Y3Ir2Zn (P4/mmm) was studied in DFT-r2SCAN, where its principal component of the electric field gradient at the iridium site equals -4.63 ×10²¹ V/m², its η_Q(Ir) equals 0.00, its magnitude of C_Q(Ir) equals 91.4 MHz and its highest Ir NQR frequency equals 45.7 MHz.

CrFe2V5 (#139) was studied in r2SCAN+SOC, where its magneto-crystalline anisotropy energy density K_MCA equals 0.096 MJ/m³ and its MAE equals 0.0076 meV per magnetic atom.

Interstitial Rh in Ba4RhSbO8 (Cmmm) (in the growth that favours it most) was studied in r2SCAN with HSE06 band edges (remark: further charges may be stable), where its E_form (E_F at midgap) equals 3.98 eV.

Within r2SCAN+SOC, holes in BiInS2 (#15) (remark: The undoped crystal's own electrons and holes change the coefficient by 10 μV/K or more up to 10²¹ per cm³ at 300 K, up to 10²¹ at 600 K and up to 10²¹ at 900 K, and the second set's often at heavier doping and lower temperature too. Those values, of which some even have their sign reversed, hang on the overlap, and on giving electrons and holes the same relaxation time. r2SCAN can close a real gap. HSE06 gives these bands no gap) is found to have a Seebeck coefficient S at T = 900 K and doping concentration 1e+21 cm⁻³ of -14 μV K⁻¹.

Within r2SCAN+rVV10, the 197Au Mössbauer effect in AuBr4Fr (#14) is found to have an Au Mössbauer ΔE_Q of 0.50 mm/s, a principal component of the electric field gradient at the gold site of 4.57 ×10²¹ V/m² and a η_Q(Au) of 0.47.

Bi(0001) on top of Li2SiO3(100) was studied in r2SCAN+rVV10, where its interlayer distance at the interface equals 2.94 angstrom.

FLaTe (#194) was studied in HSE06+SOC, where its intrinsic carrier conc. (T = 600 K) equals 3.7e+13 cm⁻³.

Within DFT-r2SCAN, CaMgPt2Si2 (#164) is found to have a principal component of the electric field gradient at the platinum site of 22.6 ×10²¹ V/m² and a η_Q(Pt) of 0.00.

Within r2SCAN+rVV10, AuCa2P (#166) is found to have a principal component of the electric field gradient at the gold site of -5.10 ×10²¹ V/m² and a η_Q(Au) of 0.00.

AgCl6CsPd (#149) was studied in r2SCAN+rVV10 shifted to the HSE06 gap, where its RI at 589 nm equals 1.14.

Within r2SCAN+SOC, conduction-band electrons in AsBi3Te6 (#160) (remark: The undoped crystal's own electrons and holes change the coefficient by 10 μV/K or more up to 10¹⁹ per cm³ at 300 K, up to 10¹⁹ at 600 K and up to 10²⁰ at 900 K, and the second set's often at heavier doping and lower temperature too. Those values, of which some even have their sign reversed, hang on the gap, and on giving electrons and holes the same relaxation time. r2SCAN usually makes a gap too narrow. HSE06 gives these bands a gap of 0.07 eV) is found to have a maximum PF/τ at 600 K of 13 ×10¹⁰ W/(m K² s) and a maximum PF/τ at 900 K of 28 ×10¹⁰ W/(m K² s).

Within DFT-r2SCAN, Sr2AuZn4Ga3 (P-4m2) is found to have a magnitude of C_Q(Au) of 163 MHz and a highest Au NQR frequency of 81.5 MHz.

Within DFT-r2SCAN, NiIr2Pt (P4mm) is found to have a principal component of the electric field gradient at the platinum site of 4.39 ×10²¹ V/m² and a η_Q(Pt) of 0.00.

Within r2SCAN with HSE06 band edges, a Nb_Ti center in O8Sr6Ti (#225) (at the allowed chemical potentials that minimize its formation energy) (remark: further charges may be stable) is found to have an E_form (E_F at midgap) of -2.19 eV.

Within HSE06+SOC, the GaSb/In0.3125Ga0.6875As0.375Sb0.625 interface on a (001) Al0.3125Ga0.6875Sb substrate is found to have a VBO (first layer relative to the second layer) of 0.111 eV and a calculated band gap of the second layer of 0.253 eV.

Within DFT-r2SCAN, the 197Au Mössbauer spectrum of Hf4AuGaC2 (P-6m2) is found to have an Au Mössbauer ΔE_Q of -4.35 mm/s, a principal component of the electric field gradient at the gold site of -41.0 ×10²¹ V/m² and a η_Q(Au) of 0.00.